[B3LYP-D4/C-PCM] Y(OH)F(H₂O)-OY(OH)₂(H₂O) in an aqueous medium, dash indicates the target bond, before onset of attack: length of the Y–O bond to the leaving group = 2.242 Å